First-principles data

compound & space group & system & functional & remark & E_surf [J m⁻²] \\
\hline
ordered GaP₀.₈As₀.₂(112̄0) surface & R3m & 7.9 Å film & r2SCAN & doubtful: it includes the strain energy of another functional's geometry & 0.8 \\
ordered In₀.₈Al₀.₂As(010) surface & Cm & 6.5 Å film & r2SCAN & doubtful: it includes the strain energy of another functional's geometry & 0.7 \\
CsCl-type ScRh(110) surface & - & 13.5 Å film & MACE-MPA-0 (machine-learned potential) & - & 1.5 \\
YVAl₆(100) surface & I4mm & 4.0 Å film & PBEsol & - & 1.6 \\
ZrMoN₂(112̄0) surface & P6̄m2 & 5.9 Å film & PET-OMat-S (machine-learned potential) & - & 1.8 \\
TiNbCN(010) surface & C2/m & 7.7 Å film & r2SCAN+rVV10 & doubtful: it includes the strain energy of another functional's geometry & 3.4 \\
SnMgO2 & P21/m & (010) surface, 3.5 Å film & MACE-MPA-0 (machine-learned potential) & - & 0.7 \\
MgZn2S3 & Cm & (010) surface, 5.7 Å film & CHGNet 0.3.0 (machine-learned potential) & - & 0.4 \\
ordered W₀.₅Mo₀.₅(010) surface & Cmmm & 4.5 Å film & PET-OMAD-S (machine-learned potential) & - & 3.1 \\
ordered Mg₀.₅Zn₀.₅Se(112̄0) surface & R3m & 6.1 Å film & RPBE & doubtful: it includes the strain energy of another functional's geometry & 0.3 \\
ordered TiPtGe₀.₅Si₀.₅(112̄0) surface & R3m & 4.2 Å film & LDA & doubtful: it includes the strain energy of another functional's geometry & 2.3 \\
YP(001) surface & Fm3̄m & 22.4 Å film & PET-OMat-S (machine-learned potential) & - & 0.7 \\
InAlO3 & R3m & (11-20) surface, 11.5 Å film & PBE & - & 1.1 \\
zincblende CdS(110) surface & - & 10.5 Å film & LDA & doubtful: it includes the strain energy of another functional's geometry & 0.5 \\
W4Mo & Fmmm & (010) surface, 9.0 Å film & r2SCAN & doubtful: it includes the strain energy of another functional's geometry & 3.5 \\
SnO₂(100) surface & P4₂/nmc & 14.4 Å film & RPBE & doubtful: it includes the strain energy of another functional's geometry & 0.5 \\